First-principles data

With HSE06, we obtain for interstitial C in monoclinic HfO2 in P21/c (net spin 1 μB at charge -1 and 0 μB at charge -2, in a metastable form at charge -1) (remark: one charge is never the lowest (negative U); the host also self-traps holes; such energies were too low in their lab check) a vertical emission energy if radiative (hole capture at charge -2) of 2.26 eV and a vertical photoionization energy (hole release from charge -1) of 4.56 eV.